Task: estimate the DFT (r2SCAN) result for neutral N_C (next to 1 H) in a sheet of CuC3NH4I (40-atom cell) (remark: doubtful: a label or description may not fit the structure that was computed).
Answer: mean outward NN displacement Δr around the defect -0.127 angstrom

Q: What does DFT (r2SCAN) give for rhombohedral ordered Cd0.2Zn0.8S0.4Te0.6 (11-20) in R3m (4.2 Å film)?
A: The electron affinity is 3.0 eV.